{"compound": "Ga2SnTe", "space_group": "I-42d", "method": "HSE06 with spin-orbit coupling", "computed band gap [eV]": 0.5}
{"compound": "BaNi2Ge (barium nickel germanide)", "space_group": "Pmmn", "method": "r2SCAN", "net spin moment [Bohr magnetons per atom]": 0.0}